r²SCAN-L gives AcLaTl2Se2S2 (P2/m) (+2.25% [010]/[100] shear strain) a strain energy of 1.205 meV/atom and a shear stress of 0.544 GPa.
PET-OMAD-S (machine-learned potential) gives MgTl2SiSe4 (I-42m) (biaxially strained by +1% in the (001) plane) a mean atomic volume of 26 Å³ per atom.
TASK predicts that Na2Ga2O2SSe (Pm) (biaxially strained by +2% in the (001) plane) has a computed smallest valence-to-conduction band gap at the same k-point of 4.273 eV.
vdW-DF2 gives WRu5N3 (P3m1) a mean atomic volume of 13 Å³ per atom.
r2SCAN gives MgMoO4 (C2/c) a density of 4.498 g/cc, an avg. NN distance r_NN of 1.840 Å, a unit-cell parameter b of 5.712 Å and a lattice constant c of 4.819 Å.
HSE06 predicts that Be2Pb3S3Se2 (R-3m) has a density of states within about 0.2 eV of the Fermi energy of 0.053 states/eV per atom.
r2SCAN predicts that Mg6TiO8 (Fm-3m) ([001] axis strained uniaxially by +1.5%) has a lowest Γ-point phonon frequency excluding acoustic modes (imaginary reported as negative) of 186.8 1/cm.
HSE06 predicts that Sr3VAsO8 (R3m) has a computed bandgap of 5.6 eV.
PBEsol predicts that Ti6HfTa2In3 (Cmmm) has a lowest Γ-point phonon frequency excluding acoustic modes (imaginary reported as negative) of 33.21 1/cm.
PBEsol predicts that ZrRuFeSi (Imm2) has a mean atomic volume of 14 Å³ per atom.
PBEsol gives YSi2NbO8 (I-4m2) a K_0 of 208 GPa.
OFR2 gives zinc-blende BeS (F-43m) (+2% biaxial strain in the (110) plane) a strain energy of 7.267 meV/atom and a direction-averaged in-plane stress σ_ip (positive for tension) of 4.073 GPa.
HSE06 predicts that La2Bi2O4SeS (Pm) has a density of 7.003 g/cc, an avg. NN distance r_NN of 2.435 Å, a unit-cell parameter a of 6.726 Å, a unit-cell parameter b of 4.087 Å, a lattice constant c of 7.813 Å and a lattice parameter β (conventional cell) of 105.9 deg.
optB88-vdW predicts that KLi2BN2 (I4/mmm) has a mean atomic volume of 12 Å³ per atom.
B1WC predicts that AgH4MoNO4 (I-4) has a computed smallest valence-to-conduction band gap at the same k-point of 4.752 eV.
LDA gives Ta5NbRh2 (P-4m2) a density of states within about 0.2 eV of the Fermi energy of 0.558 states/eV per atom.
r2SCAN predicts that CsMg4Bi3 (P4/mmm) has a unit-cell parameter a of 4.819 Å, a lattice constant c of 11.69 Å, a density of 5.244 g/cc and an avg. NN distance r_NN of 3.073 Å.
RPA@PBEsol gives VZr2 (P6/mmm) (remark: doubtful: it includes the strain energy of another functional's geometry) a formation energy per atom of 0.3 eV/atom.
r²SCAN+D3(BJ) predicts that BeO (P4_2/mnm) (+4.5% strain along [100], no Poisson relaxation) has a low-frequency dielectric constant of 7. Experimentally, unstrained BeO (wurtzite, P63mc) has a static permittivity of 6.5 (293 K, at 1 MHz).
PBEsol gives KCs2P (Fm-3m) (remark: doubtful) a mean clamped-ion dielectric constant of 7.524 and a zero-frequency electronic refractive index (directional average) of 2.743.
PET-OMat-S (machine-learned potential) predicts that Hg6S3Se2Te (R3m) has a stiffness matrix element C44 of 12.84 GPa, a Hill-averaged Poisson ratio of 0.343, a polycrystalline longitudinal elastic wave velocity v_l of 2.891 km s⁻¹, a S-wave velocity of the polycrystalline material of 1.413 km s⁻¹ and a Debye temperature Θ_D from the average sound velocity of 152.3 K.
PET-OMAD-S (machine-learned potential) gives NaBeAs (P-6m2) a stiffness matrix element C44 of 11.84 GPa and a Hill-averaged Poisson ratio of 0.212.
PBEsol gives LaSF (P6_3/mmc) (remark: without LO-TO splitting) a highest Γ-point phonon frequency of 334 1/cm.
BEEF-vdW gives PbSnTe2 (R-3m) a formation energy per atom of -0.4 eV/atom.